| Formula | Case | Theory | Remark | Result |
|---|---|---|---|---|
| substrate-free ZrO2 film with a thickness of 2 cation layers, cut parallel to the (001) plane of the polar Pca21 crystal | polar axis c, with 2 H2O taken up on each face per 27 Å² cell | r²SCAN+rVV10 | not checked against measurements; it may have no barrier to the lower form; only metastable | spacing between cation layers 1 and 2 (counted from the polarization's positive face) 2.601 Å |
| free-standing (110) thin film of cubic zinc blende GaN (space group F-43m), 10 cation layers thick | indexed on a 4.5 × 4.5 × 4.5 Å cell, 2×2 cell, with 3 H2O taken up on each face per 57 Å² cell | r²SCAN+rVV10 | not checked against measurements | spacing between cation layers 1 and 2 (counted from the surface, mean of both faces) 1.668 Å; spacing between cation layers 2 and 3 (counted from the surface, mean of both faces) 1.555 Å; spacing between cation layers 3 and 4 (counted from the surface, mean of both faces) 1.606 Å; spacing between cation layers 4 and 5 (counted from the surface, mean of both faces) 1.580 Å; spacing between cation layers 5 and 6 (counted from the surface, mean of both faces) 1.597 Å |
| substrate-free Hf0.5Zr0.5O2 film with a thickness of 6 cation layers, cut parallel to the (001) plane of the polar Pca21 crystal | polar axis c, Hf and Zr in alternate planes, with 1 HF taken up on each face per 26 Å² cell, faces named by its polarization as cut | r²SCAN+rVV10 | not checked against measurements; the film left that phase as it relaxed, and what it became depends on the search | spacing between cation layers 1 and 2 (counted from the polarization's positive face) 2.632 Å; spacing between cation layers 3 and 4 (counted from the polarization's positive face) 2.636 Å; spacing between cation layers 5 and 6 (counted from the polarization's positive face) 2.639 Å |
| substrate-free ultrathin film of anatase-type TiO2 (parent space group I41/amd, (100) orientation, 8 cation layers) | 2×1 cell, with 2 × (O replaced by 2 Cl) on each face per 72 Å² cell | r²SCAN+rVV10 | not checked against measurements | spacing between cation layers 1 and 2 (counted from the surface, mean of both faces) 1.917 Å; spacing between cation layers 2 and 3 (counted from the surface, mean of both faces) 1.903 Å; spacing between cation layers 3 and 4 (counted from the surface, mean of both faces) 1.903 Å; spacing between cation layers 4 and 5 (counted from the surface, mean of both faces) 1.890 Å |